1. rock salt YSe [Fm-3m, No. 225]: r²SCAN+rVV10 minimum ħω_p over polarizations 6.53 eV, α_sol (flat surface) 28 %, −ε′/ε″ (633 nm) 2.89, power reflection coefficient at 633 nm 79 %, luminous transmittance in daylight (10 nm film) 79 %, reflectance difference between polarizations at 633 nm 0 points
2. Li2CaGa2 [I4/mmm, No. 139], wavelength: 633, thickness: 10: DFT-PBE minimum ħω_p over polarizations 3.94 eV, energy of the lowest plasmon mode 11.59 eV, L* 81, width of the photon-energy range with indefinite permittivity 0.00 eV
3. NaPdAg6 [Fm-3m, No. 225], wavelength: 633, thickness: 10: DFT-r2SCAN minimum ħω_p over polarizations 6.08 eV, power reflection coefficient at 633 nm 76 %, −ε′/ε″ (633 nm) 1.74, L* 86, red–green coordinate a* 3, color coordinate b* 6
4. MgAs [F-43m, No. 216]: r²SCAN+rVV10 minimum ħω_p over polarizations 4.34 eV, α_sol (flat surface) 40 %, −ε′/ε″ (633 nm) 1.49, power reflection coefficient at 633 nm 63 %, luminous transmittance in daylight (10 nm film) 78 %, reflectance difference between polarizations at 633 nm 0 points
5. Li2Cd2In [R3m, No. 160], wavelength: 300, thickness: 10: DFT-PBEsol minimum ħω_p over polarizations 5.11 eV, intermediate principal plasma energy normalized to the largest 1, power reflection coefficient at 300 nm 76 %, −ε′/ε″ (300 nm) 2.14, L* 86, red–green coordinate a* 3
6. Y2C2S [C2/m, No. 12]: r²SCAN+rVV10 minimum ħω_p over polarizations 2.74 eV, α_sol (flat surface) 45 %, −ε′/ε″ (633 nm) 0.00, power reflection coefficient at 633 nm 44 %, luminous transmittance in daylight (10 nm film) 67 %, reflectance difference between polarizations at 633 nm 66 points
7. Pt3Al5Si [P4/nmm, No. 129]: DFT-r2SCAN minimum ħω_p over polarizations 5.82 eV, intermediate principal plasma energy normalized to the largest 1, ⟨ε2^inter⟩ (λ = 800–2500 nm) 28.2
8. ZrIrBe [Pnma], wavelength: 450, thickness: 10: DFT-PBEsol minimum ħω_p over polarizations 3.22 eV, power reflection coefficient at 450 nm 52 %, −ε′/ε″ (450 nm) 0.00, L* 78, red–green coordinate a* 1, color coordinate b* 2
9. BaBiI [P4/nmm, No. 129]: DFT-r2SCAN minimum ħω_p over polarizations 0.16 eV, α_sol (flat surface) 44 %, −ε′/ε″ (633 nm) 0.09, power reflection coefficient at 633 nm 65 %, luminous transmittance in daylight (10 nm film) 85 %
10. CaCu4Al [Cmmm], wavelength: 800, thickness: 10: DFT-PBEsol minimum ħω_p over polarizations 5.62 eV, intermediate principal plasma energy normalized to the largest 0.91, power reflection coefficient at 800 nm 86 %, −ε′/ε″ (800 nm) 2.23, L* 86, red–green coordinate a* 2
11. NaSb [P4/mmm, No. 123]: DFT-r2SCAN minimum ħω_p over polarizations 2.87 eV, α_sol (flat surface) 28 %, −ε′/ε″ (250 nm) 0.48, power reflection coefficient at 250 nm 44 %, luminous transmittance in daylight (10 nm film) 75 %, reflectance difference between polarizations at 250 nm 1 points
12. Y4CI5 [C2/m, No. 12], wavelength: 633, thickness: 10: r²SCAN+rVV10 minimum ħω_p over polarizations 0.44 eV, width of the transparency window above the lowest plasmon 0.00 eV, power reflection coefficient at 633 nm 27 %, −ε′/ε″ (633 nm) 0.00, L* 54, red–green coordinate a* 6
13. Mg2PdAl [P63/mmc], wavelength: 532, thickness: 10: DFT-PBEsol minimum ħω_p over polarizations 4.01 eV, power reflection coefficient at 532 nm 55 %, −ε′/ε″ (532 nm) 0.34, L* 81, red–green coordinate a* 7, color coordinate b* 3
14. Ti3O5F [P4/mmm, No. 123], wavelength: 633, thickness: 10: DFT-PBEsol minimum ħω_p over polarizations 0.55 eV, width of the transparency window above the lowest plasmon 0.97 eV, power reflection coefficient at 633 nm 10 %, −ε′/ε″ (633 nm) 0.00, L* 44, red–green coordinate a* -2
15. Ca2Mo3N7 [P-421m], wavelength: 555, thickness: 200: DFT-r2SCAN minimum ħω_p over polarizations 0.16 eV, intermediate principal plasma energy normalized to the largest 1, power reflection coefficient at 555 nm 24 %, −ε′/ε″ (555 nm) 0.00, L* 57, red–green coordinate a* 1
16. In13N3 [R3m, No. 160], wavelength: 633, thickness: 10: r²SCAN+rVV10 minimum ħω_p over polarizations 1.99 eV, intermediate principal plasma energy normalized to the largest 1, power reflection coefficient at 633 nm 82 %, −ε′/ε″ (633 nm) 1.52, L* 92, red–green coordinate a* 0.00
17. UTc3C [Pm-3m, No. 221], wavelength: 633, thickness: 10: DFT-PBEsol minimum ħω_p over polarizations 4.20 eV, intermediate principal plasma energy normalized to the largest 1, power reflection coefficient at 633 nm 67 %, −ε′/ε″ (633 nm) 0.09, L* 83, red–green coordinate a* 2
18. Ca3Cu2O4Cl2 [I4/mmm, No. 139]: DFT-r2SCAN minimum ħω_p over polarizations 0.05 eV, α_sol (flat surface) 68 %, −ε′/ε″ (633 nm) 0.00, power reflection coefficient at 633 nm 17 %, luminous transmittance in daylight (10 nm film) 91 %
19. Hg3TaOF5 [Cm, No. 8]: DFT-r2SCAN minimum ħω_p over polarizations 0.72 eV, α_sol (flat surface) 70 %, −ε′/ε″ (633 nm) 0.00, power reflection coefficient at 633 nm 25 %, luminous transmittance in daylight (10 nm film) 50 %
20. LiMgHg5 [P4/mmm, No. 123], wavelength: 250, thickness: 10: DFT-PBEsol minimum ħω_p over polarizations 6.58 eV, intermediate principal plasma energy normalized to the largest 1, power reflection coefficient at 250 nm 58 %, −ε′/ε″ (250 nm) 1.37, L* 91, red–green coordinate a* -1
21. SrMgBiSb [P4/nmm, No. 129]: DFT-r2SCAN minimum ħω_p over polarizations 0.29 eV, α_sol (flat surface) 52 %, −ε′/ε″ (555 nm) 0.00, power reflection coefficient at 555 nm 25 %, luminous transmittance in daylight (10 nm film) 62 %, reflectance difference between polarizations at 555 nm 19 points
22. Li5Hg3 [P63/mcm, No. 193], wavelength: 633, thickness: 10: DFT-PBEsol minimum ħω_p over polarizations 4.65 eV, intermediate principal plasma energy normalized to the largest 0.74, power reflection coefficient at 633 nm 85 %, −ε′/ε″ (633 nm) 2.45, L* 94, red–green coordinate a* -2
23. Rb3Cl2 [R-3m]: DFT-r2SCAN minimum ħω_p over polarizations 0.03 eV, α_sol (flat surface) 67 %, −ε′/ε″ (633 nm) 0.00, power reflection coefficient at 633 nm 16 %, reflectance difference between polarizations at 633 nm 46 points, intermediate principal plasma energy normalized to the largest 1
24. K2Hf3Se3S3 [Cm, No. 8], wavelength: 633, thickness: 10: r²SCAN+rVV10 minimum ħω_p over polarizations 0.74 eV, width of the transparency window above the lowest plasmon 0.82 eV, power reflection coefficient at 633 nm 14 %, −ε′/ε″ (633 nm) 0.00, L* 52, red–green coordinate a* -5
25. Y2MgPd2 [P4/mbm], wavelength: 633, thickness: 10: DFT-PBEsol minimum ħω_p over polarizations 3.45 eV, intermediate principal plasma energy normalized to the largest 1, power reflection coefficient at 633 nm 57 %, −ε′/ε″ (633 nm) 0.40, L* 78, red–green coordinate a* 3
26. AgTe3 [Im-3m, No. 229]: DFT-r2SCAN minimum ħω_p over polarizations 6.69 eV, α_sol (flat surface) 18 %, luminous transmittance in daylight (200 nm film) 0.0 %
27. Li5Ni3N3 [P-62m, No. 189]: r²SCAN+rVV10 minimum ħω_p over polarizations 1.26 eV, α_sol (flat surface) 54 %, −ε′/ε″ (633 nm) 0.26, power reflection coefficient at 633 nm 47 %, luminous transmittance in daylight (10 nm film) 63 %, reflectance difference between polarizations at 633 nm 63 points
28. LiAgAu2 [P4/mmm, No. 123], wavelength: 633, thickness: 10: DFT-PBEsol minimum ħω_p over polarizations 6.75 eV, intermediate principal plasma energy normalized to the largest 1, power reflection coefficient at 633 nm 85 %, −ε′/ε″ (633 nm) 3.02, L* 86, red–green coordinate a* 10
29. CaPd2Al2 [I4/mmm, No. 139], wavelength: 633, thickness: 10: DFT-PBEsol minimum ħω_p over polarizations 4.16 eV, intermediate principal plasma energy normalized to the largest 1, power reflection coefficient at 633 nm 84 %, −ε′/ε″ (633 nm) 2.38, L* 91, red–green coordinate a* -5
30. Ca9P [P-3m1, No. 164]: DFT-r2SCAN minimum ħω_p over polarizations 1.27 eV, α_sol (flat surface) 42 %, −ε′/ε″ (800 nm) 0.88, power reflection coefficient at 800 nm 64 %, luminous transmittance in daylight (10 nm film) 61 %, reflectance difference between polarizations at 800 nm 1 points
31. PdPb [Pm-3m, No. 221], wavelength: 800, thickness: 10: DFT-PBEsol minimum ħω_p over polarizations 7.22 eV, power reflection coefficient at 800 nm 78 %, −ε′/ε″ (800 nm) 1.01, L* 83, red–green coordinate a* 3, color coordinate b* 17
32. BaMg7Hg2 [P4/mmm], wavelength: 633, thickness: 10: DFT-PBEsol minimum ħω_p over polarizations 3.88 eV, power reflection coefficient at 633 nm 88 %, −ε′/ε″ (633 nm) 2.51, L* 95, red–green coordinate a* -1, color coordinate b* 2